formula & system & theory & remark & electron-impact total ionization cross section (TICS) at 70 eV [Å²] & electron-impact total ionization cross section (TICS) at 100 eV [Å²] & electron-impact total ionization cross section (TICS) at 200 eV [Å²] & electron-impact total ionization cross section (TICS) at 500 eV [Å²] & electron-impact total ionization cross section (TICS) at 1000 eV [Å²] \\
\hline
gaseous Zr(SH)4 & name: tetrakis(sulfanyl)zirconium & binary-encounter-Bethe (BEB) theory on Hartree-Fock orbitals with an ωB97M-V threshold & not checked against measurements; Hartree-Fock's electronic state may differ from DFT's & 19.4 & 18.2 & 13.7 & 7.75 & 4.62 \\
gaseous BBr3(OMe2) & name: tribromo(dimethyl ether)boron & binary-encounter-Bethe (BEB) theory on Hartree-Fock orbitals with an ωB97M-V threshold & not checked against measurements & 20.5 & 19.5 & 15.1 & 8.65 & 5.19 \\
gaseous EtSH & name: ethanethiol & binary-encounter-Bethe (BEB) theory on Hartree-Fock orbitals with an ωB97M-V threshold & not checked against measurements & 9.54 & 9.13 & 7.05 & 4.04 & 2.42 \\
gaseous AlH3(NEtMe2) & name: (ethyldimethylamine)trihydridoaluminium (DMEAA) & binary-encounter-Bethe (BEB) theory on Hartree-Fock orbitals with an ωB97M-V threshold & not checked against measurements & 16.9 & 16.3 & 12.7 & 7.33 & 4.41 \\
gaseous SnHBr2 & name: dibromohydridotin & binary-encounter-Bethe (BEB) theory on Hartree-Fock orbitals with an ωB97M-V threshold & not checked against measurements & 12.1 & 11.2 & 8.19 & 4.52 & 2.67 \\
gaseous Ir(OH)2 & name: dihydroxoiridium & binary-encounter-Bethe (BEB) theory on Hartree-Fock orbitals with an ωB97M-V threshold & not checked against measurements; Hartree-Fock's electronic state may differ from DFT's; a ground state's spin is unsure; spin-contaminated & 8.77 & 8.84 & 7.46 & 4.62 & 2.86 \\
gaseous PH2I & name: iodophosphine & binary-encounter-Bethe (BEB) theory on Hartree-Fock orbitals with an ωB97M-V threshold & not checked against measurements & 9.58 & 8.75 & 6.35 & 3.47 & 2.04 \\
gaseous RhBr3 & name: rhodium tribromide & binary-encounter-Bethe (BEB) theory on Hartree-Fock orbitals with an ωB97M-V threshold & not checked against measurements; Hartree-Fock's electronic state may differ from DFT's; a ground state's spin is unsure & 16.8 & 16.0 & 12.3 & 7.11 & 4.28 \\
gaseous Ga(OiPr) & name: isopropoxogallium & binary-encounter-Bethe (BEB) theory on Hartree-Fock orbitals with an ωB97M-V threshold & not checked against measurements & 12.4 & 12.2 & 9.97 & 6.10 & 3.80 \\
gaseous MoBr(CO)2 & name: bromodicarbonylmolybdenum & binary-encounter-Bethe (BEB) theory on Hartree-Fock orbitals with an ωB97M-V threshold & not checked against measurements; Hartree-Fock's electronic state may differ from DFT's; a ground state's spin is unsure & 13.5 & 13.3 & 10.8 & 6.47 & 3.96 \\
gaseous MoCl5(SMe) & name: pentachloro(methanethiolato)molybdenum & binary-encounter-Bethe (BEB) theory on Hartree-Fock orbitals with an ωB97M-V threshold & not checked against measurements; its ionization threshold is unsure; Hartree-Fock's electronic state may differ from DFT's; spin-contaminated & 25.0 & 24.2 & 18.9 & 10.9 & 6.59 \\
gaseous TeMe(NCO) & name: (isocyanato)(methyl)tellurium & binary-encounter-Bethe (BEB) theory on Hartree-Fock orbitals with an ωB97M-V threshold & not checked against measurements & 11.6 & 11.2 & 8.90 & 5.23 & 3.17 \\